Calculated properties

[r2SCAN] CuAg3Zn2Sn2S8 [P1]: energy relative to the composition-weighted average of Cu2ZnSnS4 and Ag2ZnSnS4 in their Pmc21 forms = 6.015 meV per atom